Computed values

The neutral point defect Vac_Sn (site 2 of 2) in MgSn3 (space group No. 139) (32-atom host supercell, Mg-rich regime) was studied in r2SCAN+SOC, where its formation energy E_f equals 0.12 eV.
Within HSE06, the point defect Co_Fe in gamma-elemental iron (3.7% Co substitution) is found to have an average DOS within approximately ±0.4 eV of the Fermi level of 0.587 states/eV per atom, a degree of spin polarisation around E_F of -54.42 %, a M_tot per cell of 82.71 μ_B and a maximum local spin moment of 3.228 μ_B.
The point defect Zr_Nb in TaNbO5 (space group No. 12) (sublattice concentration 1/4) was studied in r²SCAN, where its cell parameter a equals 13.83 angstrom, its b equals 7.753 angstrom, its unit-cell parameter c equals 3.861 angstrom, its average nearest-neighbor distance at the 6-coordinate dopant site equals 2.087 angstrom and its atomic volume change ΔΩ/Ω_0 equals 1.618 %.
Within r2SCAN+D3(BJ), the point defect O_Se (site 6 of 6) in Hf4SSe6Te (space group No. 156) (sublattice concentration 1/24) (remark: doubtful) is found to have an average DOS within approximately ±0.4 eV of the Fermi level of 0.124 states/eV per atom.
an Ag2HgSiSe4(100) slab (space group No. 121) (slab thickness = 5.8 Å) was studied in PET-MAD-S 1.6 (machine-learned potential), where its E_surf equals 0.38 J m-2.
Ba2SnSb2 (space group No. 12) was studied in PET-MAD-S 1.6 (machine-learned potential), where its atomic volume equals 36.1 Å³ per atom.
A (11-20)-oriented film of Pt2Zn4AlSi (≈10-Å-thick layer, indices in the ordered crystal's lattice basis) was studied in PBEsol, where its cell parameter a equals 7.234 angstrom, its b equals 7.971 angstrom, its mean NN distance equals 2.487 angstrom and its z_max − z_min of the atomic positions equals 8.640 angstrom.
The neutral point defect Vac_N (next to 1 Mo, 4 Ti and 1 Zr) in Zr2Ti4MoN7 (space group No. 2) (42-atom supercell, elemental reference states) was studied in HSE06 (remark: doubtful: it includes the strain energy of another functional's geometry), where its formation energy E_f equals 2.06 eV.
Within MS0, the point defect Sn_Ga in Mg2Cu3Ga (space group No. 194) (16.7% Sn substitution) is found to have an average DOS within approximately ±0.4 eV of the Fermi level of 0.253 states/eV per atom.
Within MS-PBEl, CoCrP2 (space group No. 11) is found to have an average DOS within approximately ±0.4 eV of the Fermi level of 0.609 states/eV per atom.
CuMn4GaSe8 (space group I-4m2) was studied in PBEsol+DMFT, where its largest screened d-shell local moment in the paramagnetic phase equals 3.941 μ_B and its largest instantaneous d-shell magnetic moment equals 4.064 μ_B.
Within r2SCAN+rVV10, BaCaBiBr (space group R-3m) is found to have an effective mass of electrons of 0.66 m_e.
Within r2SCAN+rVV10, the point defect Se_S (site 4 of 4) in MnSb2S4 (space group No. 2) (sublattice concentration 1/16) (remark: not the ground state) is found to have a M_tot per cell of 20 μ_B and a maximum local spin moment of 4.438 μ_B.
The neutral point defect Vac_Bi in BiSO (space group No. 139) (30-atom supercell, elemental reference states) was studied in rMS-RPBEl (remark: doubtful: it includes the strain energy of another functional's geometry), where its formation energy E_f equals 3.07 eV.
Within HSE06, NbPdZn2 (space group No. 123) is found to have an average DOS within approximately ±0.2 eV of the Fermi level of 0.309 states/eV per atom and an average electron speed at the Fermi level of 6.453 10⁵ m/s.
a Mg2La3In4(110) slab (space group No. 12) (slab thickness = 9.0 Å) was studied in r²SCAN, where its work function Φ equals 3.17 eV.
Within r²SCAN, Ag5Cu (space group No. 38) is found to have an atomic volume of 16.4 Å³ per atom.
The neutral point defect Li_i in Mg3Cd5S6Se2 (space group No. 8) (32-atom simulation cell) was studied in rev-vdW-DF2, where its theoretical largest spacing between adjacent energy levels near the Fermi level equals 1.301 eV and its theoretical ε(lowest unoccupied) − ε(highest occupied) equals 0.000 eV.
Within r²SCAN, a Ru2Si(001) slab (space group No. 12) (slab thickness = 16.2 Å) is found to have a work function Φ of 4.59 eV.
Within SevenNet-l3i5 (machine-learned potential), Sr2Sn3O8 (space group C2/m) is found to have a minimum optical phonon frequency ω_min at the Γ point (imaginary modes negative) of 105.0 cm⁻¹.
Within rev-vdW-DF2, a SrAu3Si2(100) slab (space group No. 12) (slab thickness = 14.6 Å) (remark: doubtful: it includes the strain energy of another functional's geometry) is found to have an E_surf of 1.00 J m-2.
Within rMS-RPBEl, a (110)-oriented film of LaYRuCu (~7 Å thick) is found to have an average DOS within approximately ±0.2 eV of the Fermi level of 0.697 states/eV per atom.
Within r2SCAN+rVV10, a Zr3Ni4Si2(10-10) slab (space group No. 189) (slab thickness = 21.8 Å) is found to have an E_surf of 2.54 J m-2.
Within HISS, Au5Ag2 (space group C2/c) is found to have a theoretical E_g of 0.00 eV.
Within r²SCAN, Pd5AuCu4 (space group Amm2) is found to have an average DOS within approximately ±0.4 eV of the Fermi level of 0.783 states/eV per atom, a modulus of rigidity (Hill average) of 45.23 GPa, an isotropic Young's modulus in the Voigt–Reuss–Hill (VRH) scheme of 124.8 GPa, a Voigt-Reuss-Hill Poisson ratio ν_VRH of 0.380, a polycrystalline longitudinal sound velocity of 4.442 km s⁻¹ and a polycrystalline transverse sound velocity of 1.957 km s⁻¹.
Within PBEsol, a RhPdZnGa(110) slab (space group No. 216) (slab thickness = 4.2 Å) is found to have a work function Φ of 4.75 eV.
Within LDA, a Ba3Pd2Zn4(001) slab (space group No. 12) (slab thickness = 8.8 Å) is found to have a work function Φ of 2.21 eV.
The (11-20) surface of Ti2V2CN3 (space group R-3m) (4.4 Å film) was studied in PBEsol, where its work function Φ equals 3.93 eV.
Within r²SCAN, MgScCrS4 (space group No. 74) is found to have a cell parameter a of 7.350 angstrom, a b of 7.392 angstrom and a unit-cell parameter c of 10.42 angstrom.
Within PBEsol+DMFT, Ti3Cu (space group P4/mmm) is found to have a largest screened d-shell local moment in the paramagnetic phase of 0.176 μ_B, a largest instantaneous d-shell magnetic moment of 1.688 μ_B and a quasiparticle mass enhancement of 1.186.
a Mg2ZnSi(010) slab (space group No. 38) (slab thickness = 11.7 Å) was studied in HSE06, where its average DOS within approximately ±0.2 eV of the Fermi level equals 0.296 states/eV per atom.
Within LDA, a La2YNi2B2N3(100) slab (space group No. 139) (slab thickness = 7.3 Å) is found to have an average DOS within approximately ±0.2 eV of the Fermi level of 0.476 states/eV per atom.